Calculated properties

Compound  Space group  System  Theory  Remark  Result
monoclinic ZrO2  P21/c  substitutional carbon on the oxygen site, 4-fold Zr-coordinated O site, mean distance 2.21 Å, total magnetic moment 0 μB for q = 0 and 1 μB for q = -1, metastable configuration for q = 0  DD-r²SCAN  one charge is never the lowest (negative U); a lower electronic state was found; from an extrapolated curve; such values missed their lab check  ΔE_rel at q = -1, initial geometry q = 0 4.18 eV
MFM capacitor at 0 V (ferroelectric: Pca21 Hf0.5Zr0.5O2 (111), both electrodes: Rh (111))  -  6 cation planes thick, ordered alloy, fcc Rh strained to fit the film, abrupt single-domain model, polarization counted from cubic fluorite, polarized from bottom to top, with one O vacancy just under cation plane 2 from the bottom (by its place in the cubic fluorite), on a site that is fourfold in the bulk, one per 45 Å², neutral cell  r²SCAN+rVV10  not checked against measurements; includes a local reversal of the film's polarization; the defect may be spread over several sites  E_f(vacancy) (vs. O2 at 0 K, uncorrected) 4.97 eV
β-Si3N4(0001) with NH2 and NH coverages of 6.0 and 6.0 nm⁻²  -  recoil ejection of N from the surface, 1.50 nm² slab at 0 K, N launched along the outward normal from 2.10 Å below the top atom, 3 bonds to substrate Si  RPBE on r²SCAN geometries  not checked against measurements  energy cost of removing a neutral nitrogen atom with all atomic positions fixed 10.81 eV
gaseous TeHPh  -  name: hydrido(phenyl)tellurium  binary-encounter-Bethe (BEB) theory on G0W0 levels//ωB97X-D3(BJ)  not checked against measurements  total electron-impact ionization cross section at 10 eV 0.823 Å²; total electron-impact ionization cross section at 12 eV 2.28 Å²; total electron-impact ionization cross section at 15 eV 4.96 Å²; total electron-impact ionization cross section at 20 eV 9.38 Å²; total electron-impact ionization cross section at 30 eV 15.3 Å²; total electron-impact ionization cross section at 50 eV 19.5 Å²
extra O atom at an interstitial site near the amorphous HfO2/amorphous InGaZn4O7 interface  -  2.4 Å from interface 1 in a-HfO2, coordinated by 3 Hf and 1 O in the +2 charge state and by 4 Hf in the -2 charge state  hybrid DFT (HSE06)  one site in one model; the defect moves or rebonds away from this site; this method missed its lab check; includes rebonding  ΔQ (+2/0) 19.4 amu^½ Å
AlSb (F-43m) with Cd on 3.12% of the Al sites (5.4×10²⁰ cm⁻³)  -  periodic array of neutral dopants, at the undoped r2SCAN+rVV10 lattice, no spin-orbit coupling  LAK on r²SCAN geometries  the same calculation in HSE06 missed its lab check  computed doped-minus-undoped band gap difference using the host-like band edges -0.075 eV
zinc blende GaAs  -  substitutional sulfur on the arsenic site next to a hydrogen interstitial, charge +1, spin 1/2, about C3v symmetry, nucleus: As with 4 Ga at 2.42 to 2.46 Å, 3.64 Å from the atom with the most spin, mean of 3 alike  hybrid DFT (HSE06)  this charge is never the stable one; the isotropic part lacks core polarization; in a test radical the isotropic part was over 25% off the all-electron value  Fermi contact hyperfine constant of ⁷⁵As 10.7 MHz; ⁷⁵As dipolar hyperfine coupling A_dip (A∥ = A_iso + 2A_dip) 0.91 MHz
HfF4(100)  -  ligand transfer F* + Si(CH3)3(NMe2) → NMe2* + SiF(CH3)3, which hands NMe2 to a top Hf atom (originally bonded to 6 F), 1.52 nm² cell  ωB97M-V//r²SCAN+rVV10  r2SCAN+rVV10 missed its lab check on barriers; a lower path may exist  intrinsic activation energy (relative to the adsorbed reactant) 1.51 eV; transition-state energy relative to the separated reactants -0.39 eV; energy barrier of the back reaction from the adsorbed products 0.81 eV; maximum energy climb along the path through desorption, from any state to a later one 1.57 eV
hexagonal TaB2  P6/mmm  bound O–vacancy pair, with the vacancy on the B site,, O coordinated by 1 B, vacancy formation energy included, O referenced to gas-phase O2 and removed B to elemental B  RPBE on rescaled r²SCAN geometries  not checked against measurements; the real crystal is probably full of vacancies, unlike this ideal one  dissolution energy neglecting zero-point vibrations 0.79 eV; E_sol incl. r2SCAN ZPE 0.84 eV
Ge(001)-(2×1)-H surface  -  reaction Si3H8(g) + H* → SiH3* + Si2H6(g) (exchange with a surface group; the two bonds swap partners) at a surface Sn atom next to Ge, 2.56 nm² supercell  ωB97M-V//r²SCAN+rVV10  not checked against measurements  pre-reaction adsorption energy, negative when bound -0.59 eV; reaction energy from separated reactants to separated products -0.45 eV; product-complex energy relative to the separated reactants (products adsorbed, not yet desorbed) -0.84 eV; desorption energy of the gaseous product 0.39 eV
isolated TiO2(101) slab of 6 cation layers cleaved from bulk anatase (I41/amd)  -  p(2×1), clean surfaces, 1 substitutional Sr at Ti sites with 1 O vacancy per 39 Å² cell, dopants in the surface cation layer  one-shot HSE06 on r²SCAN+rVV10 orbitals and geometries  not checked against measurements; includes a lasting rearrangement of the host; the k-mesh can miss a band edge  ionisation energy I for the face near the dopant sites 6.33 eV; energy from the valence band maximum to the vacuum level at the far face 8.35 eV
the reaction CH3CHCHC* → CH2CHCHC* + H* on Al/Cu-terminated θ-CuAl2(101)  -  -  optB88-vdW//rev-vdW-DF2  not checked against measurements; the surface itself rearranges  Δ_rE for separately adsorbed species 0.30 eV
a bilayer of H-WSTe (Te-W-S from the bottom) on H-WSTe (S-W-Te from the bottom) in AbA BcB stacking  -  sites lettered from the bottom, anions in capitals  HSE06 on r²SCAN+rVV10 geometries  not checked against measurements  ΔE_VB at K (two highest valence bands) 34 meV; difference in mean electrostatic potential at the atomic sites (upper layer minus lower) -14.6 mV
AlHCl adsorbed on Al-terminated NiAl(100)  -  -  RPBE//rev-vdW-DF2  the same calculation in rev-vdW-DF2 missed its lab check  formation energy with respect to solid Al and gas-phase HCl -2.19 eV
a-In–Ga–Zn–O with cation ratio In:Ga:Zn = 1:3:6  -  O atom (bonded to 2 Ga and 1 Zn; 3.77 Å from the defect) at an O vacancy (charge 0; the missing O was bonded to 1 Ga and 3 Zn; nearest metals Zn at 1.4 Å, Ga at 1.6 Å, Zn at 2.4 Å, Zn at 2.6 Å and Zn at 3.3 Å)  LAK on r²SCAN geometries  such values missed their lab check; a learned potential made the glass; includes a lasting rearrangement of the glass  ¹⁷O QCC (C_Q) 4.57 MHz
ferroelectric NbLiO3  -  substitutional strontium on the lithium site  hybrid DFT (HSE06)  this method missed its lab check on levels  zero-phonon line energy E_ZPL for capture of a hole by the defect with charge 0 4.57 eV; lattice reorganization energy λ (h⁺ capture, initial q = 0) 0.50 eV; average phonon energy for hole capture in charge state 0 52 meV; lower bound on the Huang–Rhys factor S for hole capture in charge state 0 9.6; classical barrier height E_b for nonradiative h⁺ capture at q = 0 8.34 eV; emission peak energy for radiative hole capture in charge state 0 4.07 eV